TiHfCN in P4/mmm, (110) surface, 6.6 Å film / r2SCAN meta-GGA (remark: doubtful) / electron work function: 2.98 eV
VIrCoAl (110) in F-43m, cubic, film 6.2 angstroms in thickness / DFT (PBEsol) / electron work function: 4.81 eV
Hf3Cu in P4/mmm, (110) surface, 8.8 Å film / rev-vdW-DF2 / electron work function: 4.17 eV
Ag2AsS3 in Imm2, (010) surface, 11.4 Å film / r2SCAN meta-GGA / electron work function: 5.66 eV
V5Cu in Cmmm, (010) surface, 18.0 Å film / HISS / electron work function: 4.49 eV
Zr6GaBi2 (10-10) in P-62m, hexagonal, film 19.9 angstroms in thickness / DFT (PBEsol) / electron work function: 3.74 eV
HfIrCoAl (110) in F-43m, cubic, film 4.3 angstroms in thickness / r2SCAN meta-GGA (remark: doubtful) / electron work function: 4.12 eV
MgY2Se3, (001) slab, thickness t ≈ 9 Å (ordered-cell indices) / HISS (remark: doubtful: this k-mesh is coarse for a metal) / electron work function: 1.97 eV
TiCo, (001) slab, approximately 8 Å thick, with Ir on the outermost Co sites / vdW-DF-cx / electron work function: 4.27 eV
RhNiCu4 (110) in P4/mmm, tetragonal, film 3.6 angstroms in thickness / DFT (PBEsol) / electron work function: 4.96 eV
LuScO2 (11-20) in R-3m, rhombohedral, film 5.2 angstroms in thickness / r2SCAN meta-GGA / electron work function: 2.85 eV
TaW2SnS8, neutral vacancy on the S sublattice (V_S) (next to 1 Ta and 2 W) in a sheet, calculated in a cell of 36 atoms / HSE12s / electron work function: 6.21 eV
AgSnBi in R-3m, (10-11) surface, 11.5 Å film / PBEsol+D3(BJ) / electron work function: 4.36 eV
V3SiC (001) in Pnma, orthorhombic, film 11.1 angstroms in thickness / r2SCAN meta-GGA (remark: doubtful: the k-mesh, or the interpolation on it, may be too coarse) / electron work function: 4.26 eV
RhSb, (001) film, about 10 Å thick / HISS (remark: doubtful) / electron work function: 4.95 eV
MgAg8In2 in C2/m, (100) surface, 21.5 Å film / DFT (PBEsol) / electron work function: 4.17 eV
PdAu2Al6 (100) in Immm, orthorhombic, film 4.2 angstroms in thickness / SG4 / electron work function: 4.52 eV
Ti5C4O (001) in Immm, orthorhombic, film 22.8 angstroms in thickness / MS-PBEl / electron work function: 3.29 eV
Ta2Ir2AlSb (110) in I-42d, tetragonal, film 6.4 angstroms in thickness / r²SCAN+D3(BJ)-ATM / electron work function: 4.38 eV
Ba3Ag2Sn2 (010) in C2/m, monoclinic, film 9.9 angstroms in thickness / DFT (PBEsol) / electron work function: 2.72 eV
TiCu3Al2 (10-10) in P63/mmc, hexagonal, film 3.5 angstroms in thickness / SG4 / electron work function: 4.24 eV
TaMoN (010) in Cm, monoclinic, film 5.9 angstroms in thickness / optB88-vdW (remark: doubtful: the cells may differ in a second way, such as a distortion that only some of them made, so their differences needn't come from the stated change) / electron work function: 3.52 eV
PbZnTe2, neutral vacancy on the Zn sublattice (V_Zn) in a sheet, calculated in a cell of 36 atoms / r2SCAN meta-GGA (remark: doubtful) / electron work function: 5.71 eV
Rb (elemental rubidium), (001) slab, ~11 Å thick / r2SCAN meta-GGA / electron work function: 2.13 eV